compound & symmetry & system & functional & remark & result \\
\hline
ferroelectric orthorhombic hafnia & - & hydrogen–titanium complex ($\mathrm{H_{i}}$–$\mathrm{Ti_{Hf}}$), charge +2, C1 symmetry, local vibrational mode: the 2nd highest of 3, a bend or wag of H across its bond to O & DFT-r2SCAN & - & isotope shift of the harmonic wavenumber (¹⁸O in place of ¹⁶O at an O 0.97 Å from the defect's H) -2.5 cm-1 \\
wurtzite GaN & P63mc & Al on Ga's site next to interstitial N, charge +2, C1 symmetry, local vibrational mode: the 7th highest of 8, in a phonon gap & DFT-r2SCAN & its lab check passed, but had no case like this & isotope shift of the harmonic wavenumber (¹⁵N in place of ¹⁴N at the defect's N) -0.6 cm-1 \\